Simulation summary

sodium sulphate-III, CB electrons | HSE06 + spin-orbit coupling | absolute Seebeck coefficient S(T = 600 K) at doping level N = 1e+18 cm⁻³: -499 μV/K | absolute Seebeck coefficient S(T = 600 K) at doping level N = 1e+19 cm⁻³: -304 μV/K | absolute Seebeck coefficient S(T = 600 K) at doping level N = 1e+20 cm⁻³: -128 μV/K
orthorhombic bismuth trifluoride, positive charge carriers (holes) | r²SCAN + spin-orbit coupling | absolute Seebeck coefficient S(T = 600 K) at doping level N = 1e+18 cm⁻³: 805 μV/K | absolute Seebeck coefficient S(T = 600 K) at doping level N = 1e+19 cm⁻³: 606 μV/K | absolute Seebeck coefficient S(T = 600 K) at doping level N = 1e+20 cm⁻³: 408 μV/K | absolute Seebeck coefficient S(T = 600 K) at doping level N = 1e+21 cm⁻³: 210 μV/K
BaSnV2O8 (C2/m) | r²SCAN (remark: has imaginary modes) | min. phonon freq. (imag. as negative): -37 cm-1 | highest lattice vibrational frequency: 993 cm-1 | highest Γ-point LO phonon wavenumber: 993 cm-1
Ruddlesden–Popper Ba3Sn2O7 | r²SCAN | first moment of the normalized barium partial phonon density of states: 109 cm-1 | first moment of the normalized tin partial phonon density of states: 217 cm-1 | first moment of the normalized oxygen partial phonon density of states: 364 cm-1